Calculated properties

When hexagonal Ta2Mo3C2N3 in P-6m2, no. 187 is calculated with DFT (PBEsol), the density of states N(E) averaged over approximately EF ± 0.2 eV is 0.285 states/eV per atom, the GH is 220.6 GPa, the VRH Young's modulus is 549.6 GPa, the elastic constant C11 is 635.0 GPa, the elastic constant C12 is 213.9 GPa and the elastic constant C13 is 186.7 GPa.
When rhombohedral SrInGaSnO6 in R3, no. 146 is calculated with SOGGA (remark: doubtful: it includes the strain energy of another functional's geometry), the E_form is -1.99 eV/atom.